{"compound": "antipolar orthorhombic (Pbca) HfO2 with Sn on 6.25% of the cation sites and uncompensated vacancies on 3.12% of the O sites", "system": "stress-free, one quasi-random Hf30Sn2O62 cell", "method": "HSE06 on r2SCAN+rVV10 geometries", "remark": "not checked against measurements", "computed band gap Eg (counting any defect levels) [eV]": 3.76}
{"compound": "tetragonal P42/nmc Hf₀.₅Zr₀.₅O₂ with Ge substituting 6.25% of the cations", "system": "coherent with the (111) plane of the polar phase at -3% biaxial strain, in its own most stable orientation, one SQS supercell (Hf₁₅Zr₁₅Ge₂O₆₄)", "method": "DFT (PBEsol)", "remark": "not checked against measurements; the tetragonal cell is distorted, and is tetragonal only on average", "computed band gap Eg (counting any defect levels) [eV]": 4.04}
{"compound": "rock salt GaN with Ca on 6.25% of the cation sites and compensating vacancies on 2.08% of the N sites", "system": "stress-free, one quasi-random Ga45Ca3N47 cell", "method": "HSE06 on r2SCAN+rVV10 geometries", "remark": "this method missed its lab check", "computed band gap Eg (counting any defect levels) [eV]": 2.31}
{"compound": "polar orthorhombic (Pca21) ZrO2 with Gd on 6.25% of the cation sites and compensating vacancies on 1.56% of the O sites", "system": "(111) film at +1% biaxial strain, one quasi-random Zr30Gd2O63 cell", "method": "r2SCAN+rVV10", "remark": "not checked against measurements; 4f levels left out", "computed band gap Eg (counting any defect levels) [eV]": 3.96}
{"compound": "vacancy-compensated Sb-doped Hf₀.₅Zr₀.₅O₂ (monoclinic, P21/c) with 12.5% Sb on cation sites and 3.12% vacancies on O sites", "system": "zero stress, one Hf₁₄Zr₁₄Sb₄O₆₂ special quasirandom structure (SQS)", "method": "hybrid DFT (HSE06)", "remark": "not checked against measurements", "computed band gap Eg (counting any defect levels) [eV]": 3.30}
{"compound": "P42/nmc tetragonal Hf₀.₅Zr₀.₅O₂ containing 3.12% scandium and 3.12% phosphorus on the metal sites", "system": "zero stress, one Hf₁₅Zr₁₅ScPO₆₄ special quasirandom structure (SQS)", "method": "DFT (r2SCAN)", "remark": "not checked against measurements", "computed band gap Eg (counting any defect levels) [eV]": 4.73}
{"compound": "vdW stack of 6 MoSe₂ monolayers in AbA/BcB/CaC/AbA/BcB/CaC registry", "system": "registry given bottom first, anions in caps", "method": "DFT (LDA)", "remark": "not checked against measurements", "computed band gap Eg [eV]": 0.68}
{"compound": "Mg-W co-doped wurtzite AlN with 12.5% Mg and 4.17% W on the cation sites", "system": "zero stress, one Al₄₀Mg₆W₂N₄₈ special quasirandom structure (SQS)", "method": "hybrid DFT (HSE06)", "remark": "this method missed its lab check", "computed band gap Eg (counting any defect levels) [eV]": 2.61}
{"compound": "antipolar Pbca phase of Hf₀.₅Zr₀.₅O₂ with La and Ta substituted on 3.12% and 3.12% of the cation sites, respectively", "system": "zero stress, one Hf₁₅Zr₁₅LaTaO₆₄ special quasirandom structure (SQS)", "method": "HSE06 on r2SCAN+rVV10 geometries", "remark": "not checked against measurements", "computed band gap Eg (counting any defect levels) [eV]": 5.27}
{"compound": "perovskite BaTiO₃ supercell of 8 formula units with 1 Ti replaced by Y and another 1 by Ta", "system": "most stable of the configurations tested, unstressed, monoclinic Cm", "method": "DD-PBE0 on r2SCAN+rVV10 geometries", "remark": "not checked against measurements", "computed band gap Eg [eV]": 3.81}
{"compound": "(Y, Al) co-substituted perovskite SrTiO₃ (3 Y on Sr sites and 3 Al on Ti sites per 8 formula units)", "system": "single SQS, zero stress, space group P1", "method": "DD-PBE0 on r2SCAN+rVV10 geometries", "remark": "not checked against measurements", "computed band gap Eg [eV]": 3.96}
{"compound": "vacancy-compensated Al-doped Hf₀.₅Zr₀.₅O₂ in the antipolar Pbca structure, 6.25% Al on cation sites, 1.56% V_O on O sites", "system": "coherent with the (111) plane of the polar phase at -2% biaxial strain, in its own most stable orientation, one SQS supercell (Hf₁₅Zr₁₅Al₂O₆₃)", "method": "DFT (PBEsol)", "remark": "not checked against measurements", "computed band gap Eg (counting any defect levels) [eV]": 3.43}